{"compound": "Y4CoSn8", "space_group": "Pmm2", "method": "DFT-r2SCAN", "G-modulus [GPa]": 39, "modulus of elasticity [GPa]": 98}
{"compound": "Ca2NiIrO6", "space_group": "P21/c", "method": "DFT-r2SCAN", "G-modulus [GPa]": 70, "modulus of elasticity [GPa]": 182}
{"compound": "Zn4CoO5", "space_group": "P3m1", "method": "r²SCAN+U", "G-modulus [GPa]": 40, "modulus of elasticity [GPa]": 111}
{"compound": "Hf3ZrC2", "space_group": "R-3m", "method": "DFT-r2SCAN", "G-modulus [GPa]": 66, "modulus of elasticity [GPa]": 171}
{"compound": "IrOs3Te8", "space_group": "#148", "method": "r²SCAN+rVV10", "G-modulus [GPa]": 97.4, "modulus of elasticity [GPa]": 238}
{"compound": "CuInS5Zn3", "space_group": "#1", "method": "DFT-r2SCAN", "G-modulus [GPa]": 32, "modulus of elasticity [GPa]": 84}
{"compound": "GaNSc3", "space_group": "#221", "method": "DFT-r2SCAN", "G-modulus [GPa]": 95, "modulus of elasticity [GPa]": 225}
{"compound": "NiSr6", "space_group": "#62", "method": "DFT-r2SCAN", "G-modulus [GPa]": 8, "modulus of elasticity [GPa]": 21}